Simulation summary

Q: What does PBEsol on r²SCAN geometries give for Al in solid solution in hexagonal niobium nitride (NbN) (space group P6̄m2) (rich limits from the elemental reference phases or the onset of spontaneous vacancy formation, neglecting secondary compound phases) (remark: the same calculation in r2SCAN missed its lab check; this route is in doubt)?
A: The Nb-rich equilibrium activation enthalpy of diffusion via V_N, with its most stable site as the zero of energy is 8.31 eV and the equilibrium activation energy for diffusion by the N vacancy mechanism, relative to its most stable site (N-rich limit) is 16.29 eV.

Q: What does optB86b-vdW on r²SCAN geometries give for Si in solid solution in hexagonal tantalum nitride (TaN) (space group P6̄m2) (rich limits from the elemental reference phases or the onset of spontaneous vacancy formation, neglecting secondary compound phases) (remark: the same calculation in r2SCAN missed its lab check; may not be converged with the cell's size; this route is in doubt)?
A: The Ta-rich equilibrium activation enthalpy of diffusion via V_N, with its most stable site as the zero of energy is 6.10 eV and the equilibrium activation energy for diffusion by the N vacancy mechanism, relative to its most stable site (N-rich limit) is 13.57 eV.

Q: What does PBEsol on r²SCAN geometries give for Au in solid solution in cubic titanium nitride (TiN) (space group Fm3̄m) (rich limits from the elemental reference phases or the onset of spontaneous vacancy formation, neglecting secondary compound phases) (remark: the same calculation in r2SCAN missed its lab check)?
A: The Ti-rich equilibrium activation enthalpy of diffusion via V_N, with its most stable site as the zero of energy is 3.44 eV and the equilibrium activation energy for diffusion by the N vacancy mechanism, relative to its most stable site (N-rich limit) is 9.06 eV.